First-principles data

Formula; Case; Method; Remark; Fermi-contact term A_iso for Sb-121, atom of highest spin density, q = 0 [MHz]
substitutional Sb on the Si site near the Si(001) surface covered with Si4O5N2; d = 1.2 Å from interface 2 into a-Si4O5N2, first shell 1 N / 3 O; DFT-HSE06; "one site in one model; this method missed its lab check"; 3130.0